{"compound": "molybdenum (Mo)", "space_group": "Im-3m", "system": "freestanding (110) thin film (t = 2.9 nm), slab of 13 atomic layers, ordered N adlayer (7.1 atoms/nm²) on the top surface, 300 K, transport along [1-1-1], projected onto atomic spheres", "method": "r2SCAN", "relative contribution of atomic layer 6 from the top to the ballistic conductance [%]": 7.4, "relative contribution of atomic layer 7 from the top to the ballistic conductance [%]": 7.5, "relative contribution of atomic layer 8 from the top to the ballistic conductance [%]": 7.4, "relative contribution of atomic layer 9 from the top to the ballistic conductance [%]": 7.3, "relative contribution of atomic layer 10 from the top to the ballistic conductance [%]": 7.3, "relative contribution of atomic layer 11 from the top to the ballistic conductance [%]": 7.2}